{"formula": "missing O atom near the interface of amorphous HfO2 with amorphous In2O3", "case": "0.3 Å into the amorphous In2O3 from interface 2, total charge 0, reaction: the O vacancy + H2 → 2 H on its cations", "xc": "HSE06", "remark": "one path at one site in one model; not checked against measurements", "energy of the transition state relative to the neutral site alone and H2 in the gas [eV]": 1.16, "energy of the final state relative to the neutral site alone and H2 in the gas [eV]": 0.28}
{"formula": "missing O atom near the interface of amorphous HfO2 with amorphous InGa3Zn2O8", "case": "5.5 Å into the amorphous HfO2 from interface 2, total charge 0, reaction: the O vacancy + H2 → 2 H on its cations", "xc": "r²SCAN", "remark": "one path at one site in one model; the H2 is bound to the site; may include a change elsewhere in the stack; more than one step, with one saddle converged; a lower spin state wasn't relaxed; not checked against measurements", "energy of the transition state relative to the neutral site alone and H2 in the gas [eV]": 0.94}
{"formula": "missing O atom near the interface of amorphous HfO2 with amorphous In3GaZn2O8", "case": "0.5 Å into the amorphous In3GaZn2O8 from interface 2, total charge 0, reaction: the O vacancy + H2 → 2 H on its cations", "xc": "HISS", "remark": "one path at one site in one model; may include a change elsewhere in the stack; a lower spin state wasn't relaxed; not checked against measurements", "energy of the transition state relative to the neutral site alone and H2 in the gas [eV]": 2.15}
{"formula": "near-interfacial V_O in model 2 of an amorphous SiO2/InGaZnO4 bilayer, both layers amorphous", "case": "0.5 Å into the amorphous InGaZnO4 from interface 2, total charge 0, reaction: among the atoms of the O vacancy + H2, a step that breaks In-Si, Zn-O and H-H and forms In-O, In-O, In-O, In-H, Zn-O, Zn-O and Si-H", "xc": "r2SCAN+rVV10", "remark": "one path at one site in one model; a more direct path may be much lower; not checked against measurements", "energy of the transition state relative to the neutral site alone and H2 in the gas [eV]": 1.41}
{"formula": "missing O atom near the interface of amorphous HfO2 with amorphous InGaZn4O7", "case": "2.9 Å into the amorphous InGaZn4O7 from interface 2, total charge 0, reaction: the O vacancy + H2 → 2 H on its cations", "xc": "HISS", "remark": "one path at one site in one model; not checked against measurements", "energy of the transition state relative to the neutral site alone and H2 in the gas [eV]": 1.15, "energy of the final state relative to the neutral site alone and H2 in the gas [eV]": -0.60}
{"formula": "an O vacancy near the interface of amorphous Al2O3 on amorphous InGa3Zn2O8", "case": "1.7 Å into the amorphous InGa3Zn2O8 from interface 2, total charge 0, reaction: the O vacancy + H2 → 2 H on its cations", "xc": "RPBE", "remark": "one path at one site in one model; more than one step, with one saddle converged; not checked against measurements", "energy of the transition state relative to the neutral site alone and H2 in the gas [eV]": 2.13}
{"formula": "regular Al-O bond near the interface of amorphous Al2O3 on β-Ga2O3(-201)", "case": "1.7 Å into the amorphous Al2O3 from interface 1, total charge 0, reaction: among the atoms of Al-O + H2, a step that breaks Al-O and forms Al-H", "xc": "RPBE", "remark": "one path at one site in one model; a more direct path may be much lower; an end point may not be fully relaxed; not checked against measurements", "energy of the transition state relative to the neutral site alone and H2 in the gas [eV]": 3.09}
{"formula": "a regular As-As bond near the interface of Al2O3 on As-terminated In0.5Ga0.5As(001)", "case": "1.2 Å into the In0.5Ga0.5As from interface 1, the upper As-terminated (001) face of In0.5Ga0.5As against Al2O3, total charge 0, reaction: among the atoms of As-As + H2, a step that breaks As-As and H-H and forms As-H and As-H", "xc": "r²SCAN", "remark": "one path at one site in one model; a more direct path may be much lower; not checked against measurements", "energy of the transition state relative to the neutral site alone and H2 in the gas [eV]": 1.17}
{"formula": "regular Si-O bond near the interface of SiO2 on Si0.5Ge0.5(001) strained to Si", "case": "0.6 Å into the Si0.5Ge0.5 from interface 1, total charge 0, reaction: Si-O + H2 → Si-H + H-O", "xc": "r2SCAN+rVV10", "remark": "one path at one site in one model; not checked against measurements", "energy of the transition state relative to the neutral site alone and H2 in the gas [eV]": 2.45, "energy of the final state relative to the neutral site alone and H2 in the gas [eV]": 1.79}
{"formula": "non-defect Al-O bond near the interface of a-InGaZnO4 covered by a-Al2O3", "case": "0.1 Å into the amorphous InGaZnO4 from interface 1, total charge 0, reaction: Al-O + H2 → Al-H + H-O", "xc": "HISS", "remark": "one path at one site in one model; the bonds that change differ from those named; a doubtful saddle; no saddle lies above both ends; not checked against measurements", "energy of the transition state relative to the neutral site alone and H2 in the gas [eV]": 2.26}
{"formula": "missing O atom near the interface of amorphous Al2O3 with amorphous InGaZn4O7", "case": "1.4 Å into the amorphous InGaZn4O7 from interface 2, total charge 0, reaction: the O vacancy + H2 → 2 H on its cations", "xc": "r2SCAN+rVV10", "remark": "one path at one site in one model; not checked against measurements", "energy of the transition state relative to the neutral site alone and H2 in the gas [eV]": 1.31, "energy of the final state relative to the neutral site alone and H2 in the gas [eV]": 0.11}
{"formula": "vacant O site near the boundary between HfO2/SiO2 and a Si0.75Ge0.25(001) layer constrained to the in-plane Si lattice constant", "case": "2.6 Å into the amorphous SiO2 from interface 1, the upper (001) face of Si0.75Ge0.25 against SiO2, total charge 0, reaction: among the atoms of Si-Si + H2, a step that breaks H-H and forms Hf-O, Si-H and Si-H", "xc": "HISS", "remark": "one path at one site in one model; a more direct path may be much lower; not checked against measurements", "energy of the transition state relative to the neutral site alone and H2 in the gas [eV]": 1.88}
{"formula": "non-defect Al-O bond near the interface of a-Al2O3 covered by a-HfO2", "case": "0.3 Å into the amorphous Al2O3 from interface 2, total charge 0, reaction: among the atoms of Al-O + H2, a step that breaks H-H and forms Hf-H, Hf-H and O-H", "xc": "r²SCAN", "remark": "one path at one site in one model; a more direct path may be much lower; not checked against measurements", "energy of the transition state relative to the neutral site alone and H2 in the gas [eV]": 2.02}
{"formula": "an S vacancy near the interface of amorphous SiO2 on monolayer MoS2", "case": "1.5 Å into the monolayer MoS2 from interface 1, total charge 0, reaction: the S vacancy + H2 → 2 H on its cations", "xc": "r2SCAN+rVV10", "remark": "one path at one site in one model; a lower spin state wasn't relaxed; not checked against measurements", "energy of the transition state relative to the neutral site alone and H2 in the gas [eV]": 0.67}
{"formula": "V_O defect in the interface region of Al2O3 on Al0.25Ga0.75N(0001)", "case": "0.8 Å into the amorphous Al2O3 from interface 1, the Ga face, (0001), of Al0.25Ga0.75N against Al2O3, total charge 0, reaction: the O vacancy + H2 → 2 H on its cations", "xc": "r²SCAN", "remark": "one path at one site in one model; an end point may not be fully relaxed; more than one step, with one saddle converged; not checked against measurements", "energy of the transition state relative to the neutral site alone and H2 in the gas [eV]": 1.51}
{"formula": "vacant O site near the junction of SiO2 with the (001) surface of Si", "case": "0.0 Å into the Si from interface 1, total charge 0, reaction: Si-Si + H2 → Si-H + H-Si", "xc": "RPBE", "remark": "one path at one site in one model; not checked against measurements", "energy of the transition state relative to the neutral site alone and H2 in the gas [eV]": 2.47}